We ran DFT-r2SCAN on BiAlO₃ (space group Pnma) and found that its average volume of bismuth atoms by Bader partitioning is 15.6 Å^3, its average volume of aluminum atoms by Bader partitioning is 3.2 Å^3 and its average volume of oxygen atoms by Bader partitioning is 11.8 Å^3.

We ran DFT-r2SCAN on La₅Cu₃ (space group P4/mmm) and found that its average volume of lanthanum atoms by Bader partitioning is 28.9 Å^3 and its average volume of copper atoms by Bader partitioning is 25.9 Å^3.

We ran DFT-r2SCAN on Sc₃Pd₂Ag (space group P4/mmm) and found that its average volume of scandium atoms by Bader partitioning is 11.3 Å^3, its average volume of palladium atoms by Bader partitioning is 25.5 Å^3 and its average volume of silver atoms by Bader partitioning is 26.3 Å^3.

We ran DFT-r2SCAN on Sr₂TaNb₄O₉ (space group P4/mmm) and found that its average volume of strontium atoms by Bader partitioning is 16.9 Å^3, its average volume of tantalum atoms by Bader partitioning is 9.6 Å^3, its average volume of niobium atoms by Bader partitioning is 12.3 Å^3 and its average volume of oxygen atoms by Bader partitioning is 12.7 Å^3.

We ran DFT-r2SCAN on MnNi₄Pt (space group Cmmm) and found that its average volume of manganese atoms by Bader partitioning is 9.7 Å^3, its average volume of nickel atoms by Bader partitioning is 11.0 Å^3 and its average volume of platinum atoms by Bader partitioning is 17.7 Å^3.

When NaSrAs (space group P6̄2m) is calculated with r2SCAN+rVV10, the average volume of sodium atoms by Bader partitioning is 10.0 Å^3, the average volume of strontium atoms by Bader partitioning is 21.9 Å^3 and the average volume of arsenic atoms by Bader partitioning is 48.2 Å^3.

We ran DFT-r2SCAN on Sr₃Zn₂Al₇ (space group R3̄m) and found that its average volume of strontium atoms by Bader partitioning is 19.3 Å^3, its average volume of zinc atoms by Bader partitioning is 22.4 Å^3 and its average volume of aluminum atoms by Bader partitioning is 22.1 Å^3.

When MgIrPdGa (space group F4̄3m) is calculated with DFT-r2SCAN, the average volume of magnesium atoms by Bader partitioning is 4.8 Å^3, the average volume of iridium atoms by Bader partitioning is 22.8 Å^3, the average volume of palladium atoms by Bader partitioning is 18.2 Å^3 and the average volume of gallium atoms by Bader partitioning is 11.8 Å^3.

When TaSbF10 (space group P-1) is calculated with r2SCAN+rVV10, the average volume of tantalum atoms by Bader partitioning is 9.0 Å^3, the average volume of antimony atoms by Bader partitioning is 8.3 Å^3 and the average volume of fluorine atoms by Bader partitioning is 14.6 Å^3.

We ran DFT-r2SCAN on Hf2Pd3CuAl2 (space group P3m1) and found that its average volume of hafnium atoms by Bader partitioning is 14.0 Å^3, its average volume of palladium atoms by Bader partitioning is 23.0 Å^3, its average volume of copper atoms by Bader partitioning is 17.1 Å^3 and its average volume of aluminum atoms by Bader partitioning is 8.6 Å^3.

We ran DFT-r2SCAN on Ag₂(NH₃)(N₅)₂ (space group P2₁/c) and found that its average volume of silver atoms by Bader partitioning is 23.5 Å^3, its average volume of nitrogen atoms by Bader partitioning is 12.4 Å^3 and its average volume of hydrogen atoms by Bader partitioning is 3.2 Å^3.

We ran r2SCAN+rVV10 on CsIn3Cl8 (space group P-3m1) and found that its average volume of cesium atoms by Bader partitioning is 41.1 Å^3, its average volume of indium atoms by Bader partitioning is 22.2 Å^3 and its average volume of chlorine atoms by Bader partitioning is 37.1 Å^3.

When Hf₃Co₈Au (space group P3m1) is calculated with DFT-r2SCAN, the average volume of hafnium atoms by Bader partitioning is 13.2 Å^3, the average volume of cobalt atoms by Bader partitioning is 12.8 Å^3 and the average volume of gold atoms by Bader partitioning is 19.5 Å^3.

When Mn₅Sn (space group Cmmm) is calculated with DFT-r2SCAN, the average volume of manganese atoms by Bader partitioning is 14.7 Å^3 and the average volume of tin atoms by Bader partitioning is 23.4 Å^3.

When Ru₂ZrIn (space group P4/mmm) is calculated with DFT-r2SCAN, the average volume of ruthenium atoms by Bader partitioning is 19.2 Å^3, the average volume of zirconium atoms by Bader partitioning is 12.7 Å^3 and the average volume of indium atoms by Bader partitioning is 15.7 Å^3.

When YCuAg (space group P2₁/c) is calculated with DFT-r2SCAN, the average volume of yttrium atoms by Bader partitioning is 16.4 Å^3, the average volume of copper atoms by Bader partitioning is 18.8 Å^3 and the average volume of silver atoms by Bader partitioning is 23.7 Å^3.